TiTaNbC3 (Imm2) was studied in PBEsol, where its average DOS within approximately ±0.2 eV of the Fermi level equals 0.314 states/eV per atom.
Within PBEsol, ordered PdSi$_{0.75}$Ge$_{0.25}$ (Pm) is found to have a cell volume per atom of 14.9 Å^3/atom.